Calculated properties

r2SCAN+D3(BJ) gives monoclinic AsSeCl in P2_1/m a volume of 24.5 Å³ per atom.